[HSE06] Y4AuAl3 (space group No. 123): calculated bandgap = 0.00 eV